## bare InP(110) surface, recoil ejection of P from the surface, kick 50° from the outward normal at a random open azimuth to the P atom, which has 3 P-In bonds to the surface and lies 0.01 Å below the highest atom, 1.47 nm² cell at 0 K, one trajectory after a recoil of 6.967 eV
r²SCAN molecular dynamics results
normal kinetic energy of the P atom at 127.93 fs: 0.23 eV